First-principles data

Compound, Space group, System, Functional, Result, experiment
Cd3Se2SnTe2, "Pm, no. 6", -, rVV10, minimum optical phonon frequency ω_min at the Γ point (imaginary modes negative) 14.49 1/cm, -
BiLiNiRh, "F-43m, no. 216", -, MACE-MPA-0 (machine-learned potential), minimum optical phonon frequency ω_min at the Γ point (imaginary modes negative) 109.7 1/cm, -
TaTiWC3, I4mm, -, PET-OMat-S (machine-learned potential), minimum optical phonon frequency ω_min at the Γ point (imaginary modes negative) 109.3 1/cm, -
ordered In0.75Ga0.25Se, "Cmmm, no. 65", -, MACE-MPA-0 (machine-learned potential), minimum optical phonon frequency ω_min at the Γ point (imaginary modes negative) 44.66 1/cm, -
Al6AsP4Sb, "Cm, no. 8", -, SevenNet-0 (machine-learned potential), minimum optical phonon frequency ω_min at the Γ point (imaginary modes negative) 65.21 1/cm, -
omega-phase Ti, -, -0.8% biaxial strain in the (11-20) plane, EAM (force field), minimum optical phonon frequency ω_min at the Γ point (imaginary modes negative) -96.49 1/cm, -
zinc blende GaN, -, +2% biaxial strain in the (001) plane, r2SCAN, minimum optical phonon frequency ω_min at the Γ point (imaginary modes negative) 523.3 1/cm; mean clamped-ion dielectric constant 5.609, "unstrained GaN (zinc blende, F-43m): electronic permittivity 5.35 (single crystal, 300 K)"
CdZnSSe, P3m1, -1.6% uniaxial strain along [0001], Stillinger-Weber (force field), minimum optical phonon frequency ω_min at the Γ point (imaginary modes negative) 93.93 1/cm, -